Computed values

At the r2SCAN meta-GGA level, the (010) surface of Mn6Co5Ge (Cmmm) (6.0 Å film) shows a calculated band gap of 0.0 eV.
At the r2SCAN meta-GGA level, the (100) surface of LaCuIrGe2 (I-4m2) (8.3 Å film) shows a calculated band gap of 0.0 eV.
According to EV93, a (100)-oriented surface of Mg2Pd3Zn4 (C2/m) (8.3 Å thick layer) has a calculated band gap of 0.0 eV.
At the HISS level, the (100) surface of Au5Ag2Cu (I4/mmm) (6.0 Å film) shows a calculated band gap of 0.0 eV.